amorphous Ga-Zn oxide (Ga:Zn = 1:2), Zn atom (bonded to 4 O at 1.94 to 2.02 Å) (the higher in coupling of 2 such), defect-free, quenched sample 7 by DFT-r2SCAN (remark: such values missed their lab check; a learned potential made the glass) => C_Q(⁶⁷Zn) 25.6 MHz, quadrupolar asymmetry parameter η$_Q$ 0.34
amorphous GaZnO_x (Ga/Zn = 1/1), Zn atom (bonded to 3 O; to 4 O without the defect; 2.49 Å from the defect) at interstitial H (charge -1; as a hydroxyl; nearest metals Zn at 2.3 Å, Zn at 2.5 Å, Zn at 2.6 Å, Zn at 2.6 Å and Ga at 2.8 Å) by HSE06 on r2SCAN geometries (remark: such values missed their lab check; a learned potential made the glass; metals trap two of the electrons) => C_Q(⁶⁷Zn) -25.5 MHz
a-InGaZnO (In:Ga:Zn = 10:1:1), Zn atom (bonded to 4 O and 1 H; to 4 O without the defect; 2.16 Å from the defect) at interstitial H (charge -1; as H on metal; nearest metals In at 1.8 Å, Zn at 2.2 Å, In at 2.8 Å, In at 3.2 Å and In at 3.2 Å) by DFT-r2SCAN (remark: such values missed their lab check; a learned potential made the glass; usually not the lowest form at this charge; includes a lasting rearrangement of the glass) => C_Q(⁶⁷Zn) -17.7 MHz, quadrupolar asymmetry parameter η$_Q$ 0.41
amorphous InZnO_x (In/Zn = 1/3), Zn atom (bonded to 4 O; 2.43 Å from the defect) at interstitial H (charge -1; as a hydroxyl; nearest metals Zn at 2.3 Å, Zn at 2.4 Å, Zn at 2.4 Å, In at 2.7 Å and Zn at 2.8 Å) by LAK on r2SCAN geometries (remark: such values missed their lab check; a learned potential made the glass; it may ionize in a larger cell; metals trap two of the electrons, and in HSE06 such forms are almost never as stable as charge +1; includes a lasting rearrangement of the glass) => C_Q(⁶⁷Zn) -16.1 MHz
a-InGaZnO (In:Ga:Zn = 1:1:2), Zn atom (bonded to 4 O; to 3 O without the defect; 3.65 Å from the defect) at an O vacancy (charge +2; the missing O was bonded to 4 Zn; nearest metals Zn at 2.2 Å, Zn at 2.5 Å, Zn at 2.6 Å, Ga at 3.3 Å and Ga at 3.6 Å) by DFT-r2SCAN (remark: such values missed their lab check; a learned potential made the glass; the sign means little, as η is near 1) => C_Q(⁶⁷Zn) 32.4 MHz, quadrupolar asymmetry parameter η$_Q$ 0.95
amorphous GaZnO_x (Ga/Zn = 1/5), Zn atom (bonded to 4 O at 1.95 to 2.07 Å), quenched, defect-free, sample ID 6 by DFT-r2SCAN (remark: such values missed their lab check; a learned potential made the glass) => C_Q(⁶⁷Zn) 16.6 MHz, quadrupolar asymmetry parameter η$_Q$ 0.63
amorphous InZnO_x (In/Zn = 2/1), Zn atom (bonded to 4 O; 2.49 Å from the defect) at interstitial H (charge +1; as a hydroxyl; nearest metals Zn at 2.4 Å, Zn at 2.5 Å, In at 2.6 Å, Zn at 2.6 Å and Zn at 3.0 Å) by LAK on r2SCAN geometries (remark: such values missed their lab check; a learned potential made the glass) => C_Q(⁶⁷Zn) 15.5 MHz
a-InGaZnO (In:Ga:Zn = 1:3:2), Zn atom (bonded to 4 O; 2.48 Å from the defect) at interstitial H (charge +1; as a hydroxyl; nearest metals Zn at 2.5 Å, Zn at 2.5 Å, In at 2.6 Å, In at 2.7 Å and In at 2.8 Å) by HSE06 on r2SCAN geometries (remark: such values missed their lab check; a learned potential made the glass) => C_Q(⁶⁷Zn) 21.0 MHz
amorphous InZnO_x (In/Zn = 1/5), Zn atom (bonded to 4 O at 1.98 to 2.00 Å), quenched, defect-free, sample ID 3 by DFT-r2SCAN (remark: such values missed their lab check; a learned potential made the glass; the sign means little, as η is near 1) => C_Q(⁶⁷Zn) 6.4 MHz, quadrupolar asymmetry parameter η$_Q$ 0.91
amorphous InZnO_x (In/Zn = 1/1), Zn atom (bonded to 4 O; 2.86 Å from the defect) at interstitial H (charge +1; as a hydroxyl; nearest metals Zn at 2.5 Å, Zn at 2.5 Å, In at 2.6 Å, Zn at 2.9 Å and Zn at 2.9 Å) by HSE06 on r2SCAN geometries (remark: such values missed their lab check; a learned potential made the glass) => C_Q(⁶⁷Zn) 27.2 MHz
a-InGaZnO (In:Ga:Zn = 2:1:1), Zn atom (bonded to 5 O; to 4 O without the defect; 3.54 Å from the defect) at an O vacancy with one H 2.6 Å away (charge -1; as H on metal; the missing O was bonded to 2 In and 2 Zn; the metals nearest to the vacant site are Zn at 1.6 Å, In at 1.9 Å, In at 2.1 Å, Zn at 2.5 Å and Zn at 3.5 Å) by HSE06 on r2SCAN geometries (remark: such values missed their lab check; a learned potential made the glass; metals trap two of the electrons, and in HSE06 such forms are almost never as stable as charge +1) => C_Q(⁶⁷Zn) 13.2 MHz
a-InGaZnO (In:Ga:Zn = 1:4:1), Zn atom (bonded to 4 O; 3.39 Å from the defect) at interstitial H (charge -1; as H on metal; nearest metals In at 1.8 Å, Ga at 2.2 Å, Ga at 2.5 Å, Ga at 2.7 Å and In at 2.8 Å) by LAK on r2SCAN geometries (remark: such values missed their lab check; a learned potential made the glass; usually not the lowest form at this charge; includes a lasting rearrangement of the glass) => C_Q(⁶⁷Zn) 35.2 MHz